Simulation summary

Calculations on BiScO<sub>3</sub> (bismuth scandium oxide) in Pna2<sub>1</sub> with DFT-HSE06 yield a magnetic moment per atom of 0.00 μB per atom.
Calculations on Mg<sub>2</sub>In in P-62m with DFT-r2SCAN yield a magnetic moment per atom of 0.00 μB per atom.
Calculations on Sn<sub>3</sub>As<sub>4</sub> in P-43m with DFT-HSE06 yield a magnetic moment per atom of 0.00 μB per atom.
With DFT-r2SCAN, we obtain for KNa9In2O8 in Pnma a magnetic moment per atom of 0.00 μB per atom.
Calculations on Ca<sub>3</sub>In<sub>4</sub>O<sub>8</sub> in I4/mmm with DFT-r2SCAN yield a magnetic moment per atom of 0.00 μB per atom.
Calculations on Cu<sub>2</sub>Be<sub>5</sub>SiO<sub>8</sub> in P2/m with r2SCAN+U yield a magnetic moment per atom of 0.00 μB per atom.
Calculations on RbAu in F-43m with r2SCAN+rVV10 yield a magnetic moment per atom of 0.00 μB per atom.
With DFT-r2SCAN, we obtain for K2NiF4-type Ba<sub>2</sub>RuO<sub>4</sub> (remark: the magnetic order is undecided) a magnetic moment per atom of 0.29 μB per atom.
With DFT-r2SCAN, we obtain for ErPd5As in P4/mmm (remark: 4f moments left out) a magnetic moment per atom of 0.00 μB per atom.
Calculations on LiAl3SiAs2 in P3m1 with DFT-r2SCAN yield a magnetic moment per atom of 0.00 μB per atom.
With DFT-r2SCAN, we obtain for MgMnNi4SnGe in F-43m a magnetic moment per atom of 0.55 μB per atom.
Calculations on Sn3TeSe2 in P3m1 with r2SCAN+rVV10 yield a magnetic moment per atom of 0.00 μB per atom.
Calculations on Co<sub>4</sub>Ni<sub>3</sub>Cu in I4/mmm with DFT-r2SCAN yield a magnetic moment per atom of 1.20 μB per atom.
With DFT-r2SCAN, we obtain for γ-Nb<sub>4</sub>N<sub>3</sub> in I4/mmm a magnetic moment per atom of 0.00 μB per atom.
Calculations on SrSnS3 in Pnma with HSE06+D3 yield a magnetic moment per atom of 0.00 μB per atom.
With rev-vdW-DF2, we obtain for In<sub>4</sub>Ta<sub>4</sub>MoSe<sub>10</sub> in P-3m1 a magnetic moment per atom of 0.00 μB per atom.
Calculations on CdBi<sub>3</sub> in Pm-3m with r2SCAN+rVV10 yield a magnetic moment per atom of 0.00 μB per atom.
Calculations on Ir<sub>4</sub>Si<sub>3</sub>As in Cmc2<sub>1</sub> with DFT-r2SCAN yield a magnetic moment per atom of 0.00 μB per atom.
Calculations on Ba<sub>3</sub>InN<sub>3</sub> in P6<sub>3</sub>/m with DFT-r2SCAN yield a magnetic moment per atom of 0.00 μB per atom.
With DFT-HSE06, we obtain for Ca<sub>2</sub>SiTeO<sub>7</sub> in Imma a magnetic moment per atom of 0.00 μB per atom.
Calculations on Ba<sub>2</sub>SrTe<sub>3</sub> in Immm with DFT-r2SCAN yield a magnetic moment per atom of 0.00 μB per atom.
With r2SCAN+D4, we obtain for BiSbS3 in Pnma a magnetic moment per atom of 0.00 μB per atom.
With DFT-r2SCAN, we obtain for Be<sub>4</sub>WO<sub>7</sub> in F-43m a magnetic moment per atom of 0.00 μB per atom.
Calculations on ScZrZnGa<sub>3</sub>Al<sub>10</sub> in P4mm with DFT-r2SCAN yield a magnetic moment per atom of 0.00 μB per atom.